an N dangling bond (backed by two Al and one Ga) near the interface of SiO2 on the polar faces of Al0.25Ga0.75N, 0.8 Å into the Al0.25Ga0.75N from interface 2, the N face, (000-1), of Al0.25Ga0.75N against SiO2, total charge 0, reaction: N-H → bare N + H on a nearby anion
functional: RPBE
remark: one path at one site in one model; the end is hardly a minimum; not checked against measurements
reaction energy (negative = exothermic): 1.03 eV